DFT results

We ran HSE06, on r2SCAN's cells on LiBC4N4 [P-43m] and found that its linear pressure coefficient of E_g from HSE06 is -23 meV per GPa and its derivative of the HSE06 energy gap with respect to ln V is 0.73 eV.

When Mg2Si5N8 [Cc] is calculated with r²SCAN, the density is 2.97 g/cc, the formation energy with respect to competing phases is 56 meV atom⁻¹ and the energy of cohesion is 5.61 eV/atom.